* ThK$_{2}$I$_{5}$Br in Cm: PET-OMat-S+D3(BJ) (machine-learned potential) (remark: doubtful: the cell and its end members may not have kept one structure) mixing energy relative to K$_{2}$ThI$_{6}$ and K$_{2}$ThBr$_{6}$ in the P-31m structure 0.544 meV atom⁻¹
* ThK$_{2}$I$_{2}$Br$_{4}$ in C2/m: MS-B86bl (remark: doubtful: it includes the strain energy of another functional's geometry) mixing energy relative to K$_{2}$ThI$_{6}$ and K$_{2}$ThBr$_{6}$ in the P-31m structure -2.914 meV atom⁻¹